Simulation summary

| Formula | Functional | Ideal work of separation (W_sep) [J/m2] | Closest atomic contact across the interface [Å] | Interface dipole barrier [eV] |
|---|---|---|---|---|
| Fm-3m KBr(100) on Fm-3m SrTe(100) | r2SCAN+rVV10 | 0.548 | 3.27 | -0.955 |